According to RPBE on r2SCAN geometries, migration of the Ni interstitial in tantalum metal (Ta) (P4$_2$/mnm) (remark: the same calculation in r2SCAN missed its lab check; a lower path may be missing) has an energy of the highest saddle above the substitutional guest of 2.73 eV.